- gaseous AlMe(nBu), name: butyl(methyl)aluminium: PBE0-D3(BJ)//ωB97X-D3(BJ) (remark: not checked against measurements) vertical IP 6.69 eV, vertical electron affinity 0.39 eV, adiabatic electron affinity EA_ad 0.83 eV, VDE (anion) 1.08 eV
- gaseous ReH4, name: rhenium tetrahydride: CCSD(T)//ωB97X-D3(BJ) (remark: not checked against measurements) vertical IP 8.12 eV, first adiabatic ionization energy 8.16 eV, vertical electron affinity 1.34 eV, adiabatic electron affinity EA_ad 1.55 eV, VDE (anion) 3.16 eV
- gaseous CBrI, name: bromoiodomethylene: ωB97M-V//ωB97X-D3(BJ) vertical IP 9.13 eV, first adiabatic ionization energy 8.46 eV
- gaseous RhCl2, name: rhodium dichloride: CCSD(T)//ωB97X-D3(BJ) (remark: not checked against measurements) vertical IP 10.14 eV, vertical electron affinity 3.29 eV, adiabatic electron affinity EA_ad 3.38 eV, VDE (anion) 3.54 eV
- gaseous MoCp(OMe), name: (cyclopentadienyl)(methoxo)molybdenum: B2GP-PLYP-D3(BJ)//ωB97X-D3(BJ) (remark: not checked against measurements) vertical IP 6.14 eV, first adiabatic ionization energy 5.94 eV
- gaseous Sn(CH2SiMe3)Cl3, name: trichloro(trimethylsilylmethyl)tin: B2GP-PLYP-D3(BJ)//ωB97X-D3(BJ) (remark: not checked against measurements) vertical IP 10.33 eV, vertical electron affinity 0.36 eV, adiabatic electron affinity EA_ad 1.75 eV, VDE (anion) 3.28 eV
- gaseous ZrF3, name: zirconium trifluoride: r²SCAN-D4//ωB97X-D3(BJ) vertical IP 8.16 eV
- gaseous AlH2Me, name: dihydrido(methyl)aluminium: CCSD(T)//ωB97X-D3(BJ) vertical IP 10.62 eV, first adiabatic ionization energy 9.58 eV
- gaseous Ga(PH3), name: (phosphine)gallium: B2GP-PLYP-D3(BJ)//ωB97X-D3(BJ) (remark: not checked against measurements) vertical IP 5.44 eV, first adiabatic ionization energy 5.29 eV, vertical electron affinity 0.12 eV, adiabatic electron affinity EA_ad 0.25 eV, VDE (anion) 0.31 eV
- gaseous TeOCl, name: chlorooxotellurium: r²SCAN-D4//ωB97X-D3(BJ) (remark: not checked against measurements) vertical IP 9.18 eV, first adiabatic ionization energy 9.18 eV, vertical electron affinity 1.77 eV
- gaseous CoBr3, name: cobalt tribromide: B2GP-PLYP-D3(BJ)//ωB97X-D3(BJ) (remark: not checked against measurements) vertical IP 10.04 eV, IP_ad (cation rearranges during geometry optimization) 9.81 eV, adiabatic electron affinity EA_ad 4.43 eV
- gaseous AlH2(NiPr2), name: (diisopropylamido)dihydridoaluminium: r²SCAN-D4//ωB97X-D3(BJ) (remark: this method's mean absolute error is over its lab check's limit) vertical IP 7.91 eV
- gaseous NOI, name: iodooxonitrogen: PBE0-D3(BJ)//ωB97X-D3(BJ) (remark: not checked against measurements) vertical IP 9.58 eV, first adiabatic ionization energy 9.18 eV, vertical electron affinity 1.73 eV, adiabatic electron affinity EA_ad (anion fragments into a weakly bound complex) 2.43 eV
- gaseous SiF(OMe)2, name: fluorodimethoxosilicon: CCSD(T)//ωB97X-D3(BJ) (remark: not checked against measurements) vertical IP 8.41 eV, first adiabatic ionization energy 6.84 eV, vertical electron affinity 0.83 eV, adiabatic electron affinity EA_ad 1.71 eV, VDE (anion) 2.60 eV
- gaseous SnCl2I2, name: dichlorodiiodotin: ωB97M-V//ωB97X-D3(BJ) (remark: not checked against measurements) vertical IP 10.04 eV, first adiabatic ionization energy 9.67 eV, adiabatic electron affinity EA_ad 2.71 eV
- gaseous ZrCl2(OMe), name: dichloro(methoxo)zirconium: CCSD(T)//ωB97X-D3(BJ) (remark: not checked against measurements) vertical IP 7.37 eV, first adiabatic ionization energy 7.16 eV, vertical electron affinity 0.95 eV, adiabatic electron affinity EA_ad 1.02 eV, VDE (anion) 1.07 eV
- gaseous WCp(CO)2(NO), name: dicarbonyl(cyclopentadienyl)(nitrosyl)tungsten: r²SCAN-D4//ωB97X-D3(BJ) (remark: not checked against measurements) vertical IP 7.81 eV, first adiabatic ionization energy 7.73 eV, vertical electron affinity 0.31 eV, adiabatic electron affinity EA_ad 0.86 eV, VDE (anion) 1.39 eV
- gaseous RuOF3, name: trifluorooxoruthenium: r²SCAN-D4//ωB97X-D3(BJ) (remark: not checked against measurements) vertical IP 10.65 eV, first adiabatic ionization energy 10.45 eV, vertical electron affinity 2.37 eV
- gaseous SiF(OEt), name: ethoxofluorosilicon: PBE0-D3(BJ)//ωB97X-D3(BJ) (remark: not checked against measurements) vertical IP 9.86 eV, first adiabatic ionization energy 9.19 eV
- gaseous [TaF5]2, name: tantalum pentafluoride dimer: ωB97M-V//ωB97X-D3(BJ) (remark: not checked against measurements; probably too low, as the hole spreads too widely) vertical IP 15.03 eV
- gaseous SiCl2(OH)2, name: dichlorodihydroxysilane: ωB97M-V//ωB97X-D3(BJ) (remark: not checked against measurements) vertical IP 11.69 eV, first adiabatic ionization energy 11.00 eV, adiabatic electron affinity EA_ad 0.09 eV, VDE (anion) 2.74 eV
- gaseous CFI3, name: fluorotriiodomethane: ωB97M-V//ωB97X-D3(BJ) vertical IP 9.32 eV
- gaseous InCl(NMe2), name: chloro(dimethylamido)indium: B2GP-PLYP-D3(BJ)//ωB97X-D3(BJ) (remark: not checked against measurements) vertical IP 8.41 eV, adiabatic ionisation energy (cation relaxes to weakly associated fragments) 5.28 eV, vertical electron affinity 1.70 eV, adiabatic electron affinity EA_ad 2.51 eV, VDE (anion) 3.09 eV
- gaseous SiH3(dmp), name: (3-dimethylaminopropyl)silane: CCSD(T)//ωB97X-D3(BJ) (remark: not checked against measurements) vertical IP 8.50 eV, IP_ad (cation rearranges during geometry optimization) 7.66 eV
- gaseous RuH(PF3)4, name: hydridotetrakis(trifluorophosphine)ruthenium: B2GP-PLYP-D3(BJ)//ωB97X-D3(BJ) (remark: not checked against measurements) vertical IP 8.25 eV, first adiabatic ionization energy 7.36 eV, vertical electron affinity 2.71 eV, adiabatic electron affinity EA_ad 3.65 eV, VDE (anion) 4.93 eV
- gaseous SbF5, name: antimony pentafluoride: CCSD(T)//ωB97X-D3(BJ) (remark: not checked against measurements) vertical IP 15.72 eV, first adiabatic ionization energy 13.93 eV, vertical electron affinity 1.33 eV, adiabatic electron affinity EA_ad 2.95 eV, VDE (anion) 4.48 eV
- gaseous AlCl(NCO), name: chloro(isocyanato)aluminium: CCSD(T)//ωB97X-D3(BJ) (remark: not checked against measurements) vertical IP 8.71 eV, first adiabatic ionization energy 7.70 eV, vertical electron affinity 1.88 eV, adiabatic electron affinity EA_ad 2.41 eV, VDE (anion) 2.96 eV
- gaseous SbF3, name: antimony trifluoride: B2GP-PLYP-D3(BJ)//ωB97X-D3(BJ) (remark: not checked against measurements) vertical IP 12.34 eV, first adiabatic ionization energy 11.98 eV, adiabatic electron affinity EA_ad 0.98 eV, VDE (anion) 2.83 eV
- gaseous SnH3(NMe2), name: (dimethylamido)trihydridotin: PBE0-D3(BJ)//ωB97X-D3(BJ) (remark: not checked against measurements) vertical IP 7.94 eV, first adiabatic ionization energy 7.32 eV
- gaseous SeO2Br2, name: dibromodioxoselenium: PBE0-D3(BJ)//ωB97X-D3(BJ) (remark: not checked against measurements) vertical IP 11.29 eV, vertical electron affinity 2.54 eV, adiabatic electron affinity EA_ad 3.82 eV, VDE (anion) 4.64 eV
- gaseous WSF2, name: difluorosulfidotungsten: r²SCAN-D4//ωB97X-D3(BJ) (remark: not checked against measurements) vertical IP 8.69 eV, first adiabatic ionization energy 8.60 eV, vertical electron affinity 1.22 eV, adiabatic electron affinity EA_ad 1.58 eV, VDE (anion) 1.95 eV
- gaseous SiH(NMe2)2, name: bis(dimethylamido)hydridosilicon: r²SCAN-D4//ωB97X-D3(BJ) (remark: not checked against measurements) vertical IP 6.62 eV, first adiabatic ionization energy 5.54 eV, vertical electron affinity 0.12 eV, adiabatic electron affinity EA_ad 0.87 eV, VDE (anion) 1.76 eV